First-principles data

Calculations on the ionizing collision of an electron with a free PdH₂ molecule producing PdH + H⁺ + 2e with r2SCAN-D4//ωB97X-D3(BJ) (remark: not checked against measurements; a species has a lower, rearranged form) yield a 0 K thermochemical threshold energy of 14.96 eV.
Calculations on dissociative electron capture by SbH to give Sb + H⁻ in the gas phase with PBE0-D3(BJ)//ωB97X-D3(BJ) (remark: not checked against measurements) yield a 0 K thermochemical threshold energy of 1.88 eV.
With ωB97M-V//ωB97X-D3(BJ), we obtain for the gas-phase dissociative ionization e⁻ + AlH3(OMe2) → AlH2(OMe2)⁺ + H + 2 e⁻ (remark: not checked against measurements) a 0 K thermochemical threshold energy of 8.91 eV.
With B2GP-PLYP-D3(BJ)//ωB97X-D3(BJ), we obtain for the gas-phase dissociative ionization e⁻ + SnF4(NH3) → SnF4⁺ + NH3 + 2 e⁻ (remark: not checked against measurements) a 0 K thermochemical threshold energy of 15.42 eV.